First-principles data

crystal	symmetry	case	method	remark	result	observed
C5Si4Ti	I-4	-	r2SCAN meta-GGA	doubtful	direction-averaged hole mass mh (harmonic mean) 1.187 m₀	-
GeO4Ti	P2_12_12	-	rigid-ion Morse (force field)	-	volume 9.9 Å³/atom	-
Na3Se4Ta	I-42m	-	SCAN	doubtful	direction-averaged hole mass mh (harmonic mean) 1.806 m₀	-
KLi4NBr2	R-3m	-	PBE0-1/3	-	stiffness matrix element C33 67.94 GPa; stiffness matrix element C44 22.53 GPa; Hill-averaged Poisson ratio 0.267; isotropic aggregate VP 4.431 km s⁻¹; vt (polycrystal) 2.499 km s⁻¹; θD from the mean sound velocity 315.4 K	-
Br2Cl4Cs2Hf	C2/m	-	GGA-PBEsol	doubtful	direction-averaged hole mass mh (harmonic mean) 2.620 m₀	-
CaGa3LiRu	R3m	(0001) in-plane biaxial strain of -0.75%	r2SCAN meta-GGA	-	lowest ω_opt(Γ) (< 0 if imaginary) 114.9 cm-1	-
C38-type manganese aluminum germanide	-	+1% uniaxial deformation along [001]	GGA-PBEsol	-	near-Fermi-level density of states (DOS, window half-width ≈ 0.2 eV) 0.561 states/eV per atom; spin polarization ratio near the Fermi energy -36.52 %; max. atomic spin moment ms 1.859 Bohr magnetons; energy relative to the unstrained structure 1.009 meV/atom; stress along the uniaxial loading direction (positive for tension) 2.238 GPa	unstrained MnAlGe (Cu2Sb type, P4/nmm): ordered moment = 1.7 μB (for Mn, M(I) site)
Al2AsP	R-3m	(0001) in-plane biaxial strain of +1.6%	HSE06 hybrid DFT	-	calculated electronic band gap 0.00 eV	-
F6K3Zn	P-1	-	r2SCAN meta-GGA	without LO-TO splitting	ω_max(Γ) 455 cm-1	-
TbRu2B2	I4/mmm	-1.5% uniaxial strain along [110]	PET-OMat-S (machine-learned potential)	without LO-TO splitting	ω_max(Γ) 577 cm-1	-
AuF6NO2	P2/m	2 GPa	HSE06+D3(BJ)	-	calculated electronic band gap 4.27 eV	-
NaRhSe2	R-3m	-	MN15	-	calculated Eg (direct) 3.308 eV	-
HfMg6O8	Fm-3m	-	r2SCAN meta-GGA	-	conduction-band effective mass 0.38 m₀	-
AgAsIn2S2	I-4m2	-	HSE06 hybrid DFT	-	ΔEf -0.47 eV/atom	-
Al3Mg2O8Sc	R-3m	-	r2SCAN meta-GGA	-	highest Γ-point phonon frequency of the simulation cell 730.3 cm-1; mixing enthalpy with respect to Fd-3m MgAl2O4 and Fd-3m MgSc2O4 41.45 meV/atom	-
SiTi3Zn2Zr3	P-62m	-	PET-OMAD-S (machine-learned potential)	without LO-TO splitting	ω_max(Γ) 393 cm-1	-